DFT results

monoclinic FeOs2RuAl8 in Pm, No. 6 | r²SCAN+rVV10 (remark: doubtful: it includes the strain energy of another functional's geometry) | excess enthalpy over a mechanical mixture of Pmc21 OsRuAl4 and Pmc21 FeOsAl4: -7.969 meV/atom